First-principles data

When Mo(PF3)5 adsorbed on tetragonal MoSi2(110) with mixed Mo/Si termination is calculated with rev-vdW-DF2, the shortest bond from adsorbate Mo to surface Si is 3.05 Å, the shortest bond from adsorbate F to surface Mo is 2.35 Å, the longest Mo-P bond length within the adsorbate is 2.40 Å and the longest F-P bond length within the adsorbate is 1.66 Å.